Compound	Space group	Method	Remark	Near-Fermi-level density of states (DOS, window half-width ≈ 0.2 eV) [states/eV per atom]
La-Rh-Pt-Pb compound La2RhPt3Pb4	P-4m2	r2SCAN+rVV10	doubtful	0.622